We ran r²SCAN+rVV10 on GaY₈Te₄S₃ (R-3m) and found that its interband ε_2 at 0.5 eV is 44, its interband ε_2 at 0.75 eV is 19, its interband ε_2 at 1 eV is 10, its interband ε_2 at 1.25 eV is 8.6, its interband ε_2 at 1.5 eV is 13 and its interband ε_2 at 2 eV is 7.9.
We ran r2SCAN on Nb2W3Mo2 (C2/m) and found that its compression modulus is 262 GPa.
When C₂HCl₅ (P2₁/c) is calculated with r²SCAN+rVV10, the density of states effective mass for electrons is 2.6 m0, the electron effective density of states (Nc) at 300 K is 1e+20 per cm³, the energy of the next conduction band above the lowest one is 0.07 eV, the effective mass (holes) is 3.1 m0, the hole density-of-states effective mass is 5.4 m0 and the N_v at 300 K is 3.2e+20 per cm³.
We ran r²SCAN shifted to the HSE06 gap + spin-orbit coupling on SnBiCsBr₆ (P312) and found that its theoretical energy difference ΔE (absorption onset minus band gap) is 0.21 eV, its direct absorption edge (α = 10 μm⁻¹) is 3.29 eV, its coefficient of direct absorption for 589 nm light is 0.00 per μm and its limiting efficiency of a 0.5-micrometre-thick solar cell based on the direct absorption spectrum is 7.9 %.